Simulation summary

At the PET-MAD-S 1.6 (machine-learned potential) level, In3GaAl3As7 [R3m] shows a lowest optical phonon at the zone centre (negative if imaginary) of 29.22 cm⁻¹, a mean lattice thermal conductivity at 300 K of 16.49 W/(m K), a lattice thermal conductivity across the c axis at 300 K of 19.71 W/(m K), a lattice thermal conductivity along the c axis at 300 K of 10.04 W/(m K) and a mean lattice thermal conductivity at 300 K with a single isotope of each element of 16.55 W/(m K).